Computed values

Task: estimate the transition-state theory on HSE06-D3(BJ)//r²SCAN+rVV10 (no better than guessing on published processes) result for the initial uptake of dicarbonyl(methylcyclopentadienyl)(nitrosyl)molybdenum with no inhibitor on amorphous WO3 with 4.1 OH per nm² (a model of tungsten's native oxide) versus amorphous SiO2 with 4.1 OH per nm² (precursor at 10 Pa) (remark: r2SCAN+rVV10 missed its lab check on sticking probabilities; first steps on ideal surfaces, not a film's selectivity; one patch of a glass that a learned potential made; the slab has a lower form; this approach missed its lab check on selectivity; uptake on oxidised W may be too low).
Answer: base-10 logarithm of the oxidized-W-to-SiO2 uptake rate ratio at 150 °C 8.1, base-10 logarithm of the oxidized-W-to-SiO2 uptake rate ratio at 250 °C 6.5 and base-10 logarithm of the oxidized-W-to-SiO2 uptake rate ratio at 350 °C 5.4